crystal & case & method & remark & log10(k$_{rev}$/s⁻¹) at 300 °C, per site at unit coverages \\
\hline
surface reaction Ru(hfac)(CO)$_2$(ads) → Ru(CO)$_2$(ads) + hfac(ads) on Ru(0001) & hfac: hexafluoroacetylacetonate & harmonic transition-state theory on optB88-vdW//rev-vdW-DF2 & the same calculation in rev-vdW-DF2 missed its lab check on barriers; a ligand is bound by another atom than usual; the saddle has no imaginary mode on a rigid slab; the barrier may be too low, as DFT didn't follow the whole path & 8.7 \\